Simulation summary

Crystal	Space group	Theory	Spectral width of the hyperbolic regime [eV]	⟨ε2^inter⟩ (800–2500 nm)
Y4RuIr3	P4/mmm	r²SCAN	0.00	44